First-principles data

Q: What does HSEsol give for Li₂S₃SeSnZn in P1, #1?
A: The average electron effective mass is 0.33 m_0.

Task: estimate the GGA-PBEsol result for Cs₃KSe₂ in P4̄m2, #115.
Answer: average electron effective mass 0.33 m_0